Formula & Symmetry & Functional & Raman scattering efficiency of the strongest peak above 50 cm⁻¹ (HSE06) [10⁻⁹ per cm and steradian] & sum of HSE06 scattering efficiencies of all Raman peaks above 50 cm⁻¹ excluding longitudinal optical phonons [10⁻⁹ per cm and steradian] & HSE06 area fraction of the strongest peak in the Raman spectrum [%] & ω$_{max}$(Γ) in HSE06 without LO-TO splitting [cm⁻¹] \\
\hline
Cs2CaCl4 & I4/mmm & hybrid DFT (HSE06) & 12.9 & 23.8 & 54 & 262 \\